Computed values

formula, space group, system, theory, off-centre shift of barium relative to the lattice site [angstrom]
wurtzite AlN, P63mc, "Ba on Al's site, charge -1", DFT (r2SCAN), 0.15